Sr5In (space group Cmcm) was studied in r2SCAN, where its largest atomic moment equals 0.14 μB, its magnetisation equals 0.04 T and its size of the spin polarisation at Fermi level equals 5 %. Within r2SCAN, intermetallic NbIn$_{4}$ (space group Im-3m, No. 229) (remark: the magnetic order is undecided) is found to have a largest atomic moment of 0.37 μB, a magnetisation of 0.00 T, a size of the spin polarisation at Fermi level of 0.00 % and a lead of parallel spins over the best other order of -1 meV per magnetic atom. Within r2SCAN, SrCe2O4 (space group Cmcm) (remark: the magnetic order is undecided) is found to have a largest atomic moment of 0.88 μB, a magnetisation of 0.20 T and a lead of parallel spins over the best other order of 1 meV per magnetic atom. Within r2SCAN, manganese niobium oxide (MnNb$_{2}$O$_{6}$) (space group P2$_{1}$/c, No. 14) is found to have a largest atomic moment of 4.21 μB, a magnetisation of 0.00 T and a lead of parallel spins over the best other order of -7 meV per magnetic atom. PbNiV2O8 (space group C2/m) was studied in r²SCAN+U, where its largest atomic moment equals 1.70 μB, its magnetisation equals 0.00 T and its lead of parallel spins over the best other order equals -1 meV per magnetic atom. Within r2SCAN, NaU2Hf4P7 (space group P-6m2) (remark: the magnetic order is undecided) is found to have a largest atomic moment of 2.07 μB, a magnetisation of 0.00 T, a size of the spin polarisation at Fermi level of 0.00 % and a lead of parallel spins over the best other order of -1.9 meV per magnetic atom. Cu3TmBa2O6 (space group P4/mmm) was studied in r2SCAN (remark: 4f moments left out), where its largest atomic moment equals 0.49 μB, its magnetisation equals 0.00 T and its lead of parallel spins over the best other order equals -62 meV per magnetic atom. FePd (space group P2/m) was studied in r2SCAN, where its largest atomic moment equals 3.28 μB, its magnetisation equals 1.44 T, its size of the spin polarisation at Fermi level equals 60 % and its lead of parallel spins over the best other order equals 35 meV per magnetic atom. When FePd (CuAu type, P4/mmm) is measured, the ordered moment is 2.9 μB (for Fe, ordered state). When FePd (L1_0, P4/mmm) is measured, the saturation magnetisation is 1.382 T (298 K).